According to r²SCAN+rVV10 on rev-vdW-DF2 geometries, an ordered monolayer of the carboxylic acid C8H8O2 (R-COOH → RCOO* + H*, R = benzyl, H* on a surface anion) on clean monoclinic ZrO2(-111) (1-molecule cell, 2.25 molecules/nm²) (remark: not checked against measurements) has a ΔE_rxn per molecule (vs uncoated surface + gas, negative if favourable) of -3.25 eV.